Calculated properties

amorphous SiO_x (x = 1.5) in a supercell of composition Si44O66, one Ar atom, site of lowest insertion energy in one supercell, nearest atom of the unperturbed glass 3.08 Å from its center, tightest contact Ar–O 3.14 Å, thermal motion neglected | r2SCAN+rVV10 (remark: the glass is a bond-switching model) | Bader charge of Ar 0.00 e | largest displacement of an atom of the glass 0.07 Å | strain energy of the glass 0.01 eV
added argon atom in amorphous Ti35Si22N43, in one cell, at the most stable site, with nearby atoms N 2.68, N 2.69, Ti 2.69, N 2.74, Ti 2.97, N 3.01, Ti 3.01, Ti 3.03, N 3.04, N 3.05, Ti 3.05, Ti 3.44 Å away | r2SCAN (remark: a most stable site has a host atom moved to another place, and a lower one may have been missed; a learned potential made the glass) | Bader charge of Ar -0.08 e | rough partial volume of Ar 11.8 Å³ | change in the cell's magnetic moment on adding Ar 0.12 μB | largest displacement of a host atom (one of Ti) 2.17 Å